DFT results

r²SCAN gives an O atom (neighbours Zn at 1.92 Å (which has 4 O), In at 2.09 Å (4 O), In at 2.45 Å (6 O), In at 2.48 Å (5 O); 2.73 Å from the defect) at an O vacancy (charge +2; the missing O was bonded to 2 In and 1 Zn; nearest metals In at 2.2 Å, Zn at 2.3 Å, In at 2.4 Å, Ga at 3.2 Å and In at 3.5 Å) in reduced-density amorphous InGaZnO4 (ρ = 4.75 g cm⁻³) (remark: such values missed their lab check; a learned potential made the glass; includes a lasting rearrangement of the glass) a quadrupole coupling C_Q of ¹⁷O of 6.25 MHz and a field-gradient asymmetry η of 0.67.